Simulation summary

We ran ωB97M-V/C-PCM//B3LYP-D4 on Si–Si bond cleavage in the silicon cluster model Si(SiH$_3$)(OH)$_2$-SiH$_3$ by HF and H$_3$O⁺ in aqueous solution (3 further explicit waters, etchant at 1 mol/L, its parts already together, associative path) (remark: this method missed its lab check) and found that its Gibbs free energy of association of the separated reactants into the reactant complex at 25 °C is 14.8 kJ/mol.
We ran r2SCAN+rVV10 on an unsupported (112) nanosheet comprising 8 cationic layers of t-HfO$_2$ (P42/nmc) (indexed on a 3.6 × 3.6 × 5.2 Å cell, with 3 H2O taken up on each face per 36 Å² cell) (remark: not checked against measurements; the bare film is only metastable; it may have no barrier to the lower form; some molecules are loosely bound and turn easily; sensitive to the arrangement of H; only metastable) and found that its change in ionization potential relative to the bare film (from the bulk VBM, averaged over both surfaces) is 0.02 eV.
When interstitial As in MgZnSe2 in P-4m2 (an ordered alloy) is calculated with hybrid DFT (HSE06) (remark: the guest may have taken a host atom's site), the r$_{min}$(As–Se), charge state q = +3 is 2.40 Å and the r$_{min}$(As–Se), charge state q = +2 is 2.41 Å.
When a Zn atom (bonded to 4 O; 3.70 Å from the defect) at an O vacancy (charge +2; the missing O was bonded to 4 Zn; nearest metals Zn at 2.0 Å, Zn at 2.2 Å, Zn at 2.6 Å, Zn at 2.9 Å and Zn at 3.3 Å) in amorphous Ga-Zn oxide (Ga:Zn = 1:5) is calculated with DFT (r2SCAN) (remark: such values missed their lab check; a learned potential made the glass), the ⁶⁷Zn C_Q is -29.3 MHz and the EFG asymmetry parameter η is 0.88.
When Si on Zn's site next to interstitial H in wurtzite ZnO in P63mc (net spin 1 μB at charge +2 and 0 μB at charge +1) is calculated with hybrid DFT (HSE06) (remark: one charge is never the lowest (negative U); the pair isn't bound at some charges; such energies were too low in their lab check), the E$_{em}$^vert (e⁻ capture, initial q = +2) is 0.20 eV and the vertical photoionization energy for hole emission from charge state +2 is 2.34 eV.
When a Ga atom (with a share of the trapped electrons; neighbours O at 1.82, 1.86, 1.92 and 1.94 Å; nearest metal In at 3.01 Å; 1.99 Å from the defect) at an O vacancy (charge 0; the missing O was bonded to 1 In and 2 Ga; nearest metals Ga at 1.7 Å, Ga at 2.0 Å, In at 2.4 Å, In at 2.9 Å and Ga at 3.7 Å) in amorphous InGaO_x (In/Ga = 2/1) is calculated with DFT (r2SCAN) (remark: such values missed their lab check; a learned potential made the glass; it may ionize in a larger cell), the C_Q(⁷¹Ga) is 14.5 MHz and the EFG asymmetry parameter η is 0.81.
We ran rev-vdW-DF2//r2SCAN+rVV10 on the reaction Li* + F* + CH3COOH(g) → Li vacancy + Li(CH3COO)(g) + HF(g) at a top Li atom (originally bonded to 5 F) on LiF(100) (1.18 nm² cell) (remark: r2SCAN+rVV10 missed its lab check on which materials etch) and found that its overall reaction energy per atom removed is 3.47 eV.
When a Ga atom (bonded to 4 O; to 5 O without the defect; 3.75 Å from the defect) at an O vacancy holding one H (charge -1; as H on metal; the missing O was bonded to 2 Ga and 1 Zn; nearest metals Ga at 1.3 Å, Ga at 1.7 Å, Zn at 2.1 Å, Ga at 3.0 Å and Ga at 3.5 Å) in non-crystalline In–Ga–Zn oxide with [In]:[Ga]:[Zn] = 1:4:1 is calculated with DFT (r2SCAN) (remark: such values missed their lab check; a learned potential made the glass; metals trap two of the electrons, and in HSE06 such forms are almost never as stable as charge +1), the C_Q(⁷¹Ga) is 20.0 MHz and the EFG asymmetry parameter η is 0.85.
When the reaction CH3* + H* → CH4(g) (recombinative desorption) at facing atoms of two dimer rows (Ge-CH3 and Ge-H) on clean Si(001)-(2×1) apart from the reaction site (2.36 nm² cell) is calculated with r2SCAN+rVV10 (remark: a bare dimer is flat rather than buckled in some state; a state with two lone dangling bonds may have a lower, spin-polarized form), the ΔZPE of reaction (to separated products) is 0.01 eV.
When aluminum-site zinc in magnesium aluminate spinel in #227 is calculated with DD-RSH-CAM, the r$_{min}$(Zn–O), charge state q = +1 is 1.94 Å, the off-center distance of the Zn dopant, charge state +1 is 0.27 Å, the r$_{min}$(Zn–O), charge state q = -1 is 2.07 Å and the off-center distance of the Zn dopant, charge state -1 is 0.00 Å.
We ran HSE06 on r2SCAN geometries on an O atom (bonded to 3 In; 3.59 Å from the defect) at an O vacancy with one H 2.9 Å away (charge -1; as H on metal; the missing O was bonded to 1 In and 2 Ga; the metals nearest to the vacant site are Ga at 1.4 Å, Ga at 1.6 Å, In at 2.2 Å, Ga at 2.8 Å and Ga at 3.5 Å) in non-crystalline In–Ga–Zn oxide with [In]:[Ga]:[Zn] = 2:3:1 (remark: such values missed their lab check; a learned potential made the glass; metals trap two of the electrons, and in HSE06 such forms are almost never as stable as charge +1) and found that its ¹⁷O C_Q is 3.88 MHz.
When gaseous MgC18H40N2Si2 in the saturated vapor over solid Mg2(C9H20NSi)4 (C9H20NSi has SMILES C[Si](C)(C)[N-]C1CCCCC1) (molecular crystal, space group P-1, 1 formula unit per primitive cell) is calculated with rev-vdW-DF2 (remark: this method missed its lab check on differences between like compounds; melting and decomposition are ignored; this method overstates metal-organics' vapor pressures, on average over tenfold; a very soft mode may overstate the entropy and pressure; this functional's sublimation energies depend on the pseudopotentials), the mole fraction at the temperature giving a vapor pressure of 1 Torr is 1.
We ran r2SCAN-D4/SMD//B3LYP-D4 on OH⁻-mediated Si–Si scission of Si(OH)$_3$-Si(OH)$_3$ (a cluster representing silicon) in aqueous medium (3 further explicit waters, etchant at 1 mol/L, associative path) (remark: this method missed its lab check; B3LYP-D4 and ωB97M-V disagree, so the saddle may be misplaced) and found that its Gibbs free energy barrier at 25 °C (largest rise from the reactants or any preceding minimum) is 64.6 kJ/mol and its log₁₀(k$_{TST}$/s⁻¹) per bond (25 °C, [etchant] = 1 M) is 1.5.
We ran DFT (r2SCAN) on substitutional gold next to sodium in an interstitial position in diamond cubic silicon (in its lowest form at each charge) (remark: the spin is unsure) and found that its lowest eigenvalue of the elastic dipole tensor in charge state 0 (positive for lattice expansion) is 0.7 eV, its second-largest principal component of the elastic dipole tensor for charge state 0 (positive if the defect expands the lattice) is 13.9 eV and its largest principal value of the elastic dipole tensor in charge state 0 (positive for lattice expansion) is 14.9 eV.
When one impact of a neutral 25 eV Ar atom on α-SiO$_2$(0001) (quartz) with 9.7 geminal Si–OH per nm² (incident along the normal, aimed at a point 0.1 Å from the highest Si atom, on a line that passes 1.36 Å from O at the top and 1.42 Å from O 0.2 Å below the top, slab at 0 K, depths below the host's highest atom, negative above it) is calculated with r2SCAN molecular dynamics (remark: the total energy wasn't well conserved; one trajectory, not a mean), the ΔE$_{pot}$(t = 279 fs) is 8.28 eV.
When the reaction of [TaO(OH)$_4$(H$_2$O)]⁻ with C$_9$H$_7$NO in water to give [TaO(C$_9$H$_6$NO)(OH)$_3$]⁻ and 2 H$_2$O (ligand, in any protonation state: 8-hydroxyquinolinate) is calculated with ωB97M-V/SMD//B3LYP-D4 with 12 explicit outer waters (remark: not checked against measurements, and ωB97M-V/SMD's mean absolute error on binding constants is 2.5 log units), the log_10 K (25 °C) is 10.1 and the standard reaction free energy ΔG° at 25 °C is -57.4 kJ/mol.
When N on Ga's site in wurtzite GaN in P63mc (charge +3, Cs symmetry, atom: the defect's N, with 3 N as neighbours) is calculated with DFT (r2SCAN), the maximum eigenvalue of the atom's 3×3 on-site Hessian block (all other atoms frozen) is 46.3 eV/Å², the intermediate principal value of the onsite force-constant tensor Φ$_{ii}$ (all other atoms clamped) is 33.1 eV/Å² and the smallest eigenvalue of the on-site force-constant matrix with all other atoms held fixed is 21.4 eV/Å².
When Ge on Zr's site next to Hf on Zr's site in monoclinic ZrO2 in P21/c (charge +1, spin 1/2, about C1 symmetry) is calculated with hybrid DFT (HSE06), the total net spin on germanium atoms is 0.00 electrons, the total net spin on hafnium atoms is -0.01 electrons, the total net spin on oxygen atoms is 1.04 electrons and the total net spin on zirconium atoms is -0.02 electrons.
We ran r2SCAN+rVV10 on pyridine adsorbed on fluorinated α-Al2O3(0001), with 5.1 terminal F and 5.1 bridging F per nm² (coverage 0.73 per nm², intact) (remark: not checked against measurements; a bond of the surface opens) and found that its adsorption energy E$_{ads}$ (negative = exothermic) is -1.94 eV.
When F$_{\mathrm{i}}$ migration in zirconium disilicide (ZrSi$_2$) in #63 is calculated with r2SCAN+rVV10 on rescaled r2SCAN geometries (remark: not checked against measurements), the E$_m$ (3D diffusion, without ZPE) is 1.47 eV and the migration energy E$_m$ for three-dimensional diffusion including r2SCAN ZPE is 1.45 eV.
When the aqueous oxidation of the In-As bond of In(OH)2(H2O)-AsH2 (a cluster model of InAs) by H2O2 (no further explicit waters, etchant at 1 mol/L, multistep oxidation) is calculated with r2SCAN-D4/SMD//B3LYP-D4 (remark: this method missed its lab check; in ωB97M-V/SMD it lies below a neighboring minimum, so is no barrier from that side; includes the metal's uptake of water; the metal may hold too few waters), the Gibbs free energy of TS2 (2 H transfers) relative to the separated reactants at 25 °C is -247.7 kJ/mol.
We ran ωB97M-V//ωB97X-D3(BJ) on the gas-phase ion-pair formation e⁻ + NbCl5(PMe3) → NbCl5⁻ + PMe3⁺ + e⁻ (remark: not checked against measurements) and found that its 0 K thermochemical threshold energy is 5.70 eV.
When the reaction Ir(C2H4)2(acac)* → Ir(C2H4)2* + acac* on Ir(111) precovered with 6.2 CH3 per nm² (1.61 nm² cell, acac: acetylacetonate) is calculated with harmonic transition-state theory on rev-vdW-DF2 (remark: this method missed its lab check on clean surfaces' barriers; may be too fast, as any rise to the separated fragments isn't counted), the log10(k$_1$/s⁻¹), forward step, T = 200 °C is -4.5, the log10(k$_1$/s⁻¹), forward step, T = 300 °C is -2.0, the log10(k$_1$/s⁻¹), forward step, T = 400 °C is -0.2 and the decadic logarithm of the reactive sticking coefficient at 300 °C in the absence of blocking by the layer is -14.4.
When lanthanum-site carbon in hexagonal lanthanum oxide in #164 (net spin 1 μB at charge -2 and 2 μB at charge -3, in a metastable form at charge -3) is calculated with HISS (remark: it has rearranged away from the named sites; one charge is never the lowest (negative U); the same atoms are lower as another defect), the mass-weighted displacement ΔQ between charge states -2 and -3 is 3.34 amu^½ Å and the max. atomic displacement, -2/-3 is 0.34 Å.